With HSE06-D3//r²SCAN+rVV10, we obtain for hexafluorobutadiene adsorbed on bare Ge(100), with buckled dimers (p(2×2)) (coverage 0.78 per nm², intact) (remark: the same calculation in r2SCAN+rVV10 missed its lab check) an adsorption energy (negative if bound) of -2.02 eV.
Calculations on 1,3-cyclohexadiene adsorbed on Mo(111) (chd: 1,3-cyclohexadiene) with r²SCAN+rVV10//rev-vdW-DF2 (remark: the same calculation in rev-vdW-DF2 missed its lab check) yield an adsorption energy (negative if bound) of -2.82 eV and a formation energy (against CH4(g) and H2(g)) of 4.58 eV.
Calculations on GeCl4 adsorbed on monolayer MoS2 (freestanding) (coverage 0.72 per nm², intact) with rev-vdW-DF2//r²SCAN+rVV10 (remark: not checked against measurements) yield an adsorption energy (negative if bound) of -0.38 eV.
With optB88-vdW//rev-vdW-DF2, we obtain for MoOBr4/MoSi2(110) (tetragonal phase, Mo/Si-terminated) (remark: the same calculation in rev-vdW-DF2 missed its lab check) an adsorption energy (negative if bound) of -5.52 eV and a formation energy (against Mo(s), HBr(g), H2O(g) and H2(g)) of -6.93 eV.
With RPBE//rev-vdW-DF2, we obtain for CH4 adsorbed on Al/Ni-terminated NiAl(110) (remark: the same calculation in rev-vdW-DF2 missed its lab check) an adsorption energy (negative if bound) of 0.05 eV.
Calculations on HBr adsorbed on amorphous Al2O3 with 7.2 OH per nm² (coverage 0.90 per nm², intact) with ωB97M-V//r²SCAN+rVV10 (remark: not checked against measurements; one small patch, and a learned potential made the glass; the surface is metastable, as it has a lower form; at best metastable, as a reacted form is lower in r2SCAN+rVV10) yield an adsorption energy (negative if bound) of -0.44 eV.
With rev-vdW-DF2, we obtain for the CH2CO/Ir(111) adsorption system (remark: this method missed its lab check) an adsorption energy (negative if bound) of -1.84 eV and a formation energy (against CH4(g), H2O(g) and H2(g)) of 2.02 eV.
With rev-vdW-DF2, we obtain for AlMe3 adsorbed on bare tetragonal W2N(001), of the β-Mo2N type (coverage 0.68 per nm², intact) (remark: the same calculation in r2SCAN+rVV10 missed its lab check; counts from the monomer, though the vapour can be largely dimers; the surface is metastable, as it has a lower form) an adsorption energy (negative if bound) of -2.66 eV.
Calculations on AlH3(N(CH3)3) adsorbed on the Ni(111) surface with rev-vdW-DF2 (remark: this method missed its lab check) yield an adsorption energy (negative if bound) of -2.93 eV and a formation energy (against Al(s), CH4(g), NH3(g) and H2(g)) of -0.33 eV.
With RPA+rSE@PBEsol//r²SCAN+rVV10, we obtain for SiMe3(OMe) adsorbed on amorphous SiO2 with 4.1 Si-CH3 per nm² (coverage 0.69 per nm², intact) (remark: not checked against measurements; one small patch, and a learned potential made the glass) an adsorption energy (negative if bound) of -0.56 eV.
With ωB97M-V//r²SCAN+rVV10, we obtain for GeCl4 on β-Si3N4(0001) with surface coverages of 6.0 NH2/nm² and 6.0 NH/nm² (coverage 0.67 per nm², intact) (remark: not checked against measurements; a bond of the surface opens) an adsorption energy (negative if bound) of -0.57 eV.
With rev-vdW-DF2//r²SCAN+rVV10, we obtain for SiHMe3 adsorbed on bare monoclinic ZrO2(-111) (coverage 0.75 per nm², intact) (remark: not checked against measurements; at best metastable, as a reacted form is lower in r2SCAN+rVV10) an adsorption energy (negative if bound) of -0.73 eV.
With RPBE//rev-vdW-DF2, we obtain for the SiF2 adsorbate on the Co/Si-terminated CoSi2(110) facet (remark: the same calculation in rev-vdW-DF2 missed its lab check) an adsorption energy (negative if bound) of -1.50 eV and a formation energy (against HF(g), SiH4(g) and H2(g)) of -2.39 eV.
With RPBE-D3//r²SCAN+rVV10, we obtain for N2H4 on the chlorinated monoclinic HfO2(-111) slab, terminal Cl at 2.3 nm⁻² and bridging Cl at 6.9 nm⁻² (coverage 0.76 per nm², intact) (remark: not checked against measurements) an adsorption energy (negative if bound) of -0.61 eV.
With RPBE-D3//r²SCAN+rVV10, we obtain for H2O adsorbed on a bare amorphous InGaZnO4 slab (coverage 0.86 per nm², intact) (remark: not checked against measurements; one small patch, and a learned potential made the glass; at best metastable, as a reacted form is lower in r2SCAN+rVV10) an adsorption energy (negative if bound) of -1.18 eV.
With optB88-vdW//rev-vdW-DF2, we obtain for Si2H6 adsorbed on Ru/Si-terminated CsCl-type RuSi(110) (remark: the same calculation in rev-vdW-DF2 missed its lab check; an adsorbate has partly split) an adsorption energy (negative if bound) of -2.54 eV and a formation energy (against SiH4(g) and H2(g)) of -2.41 eV.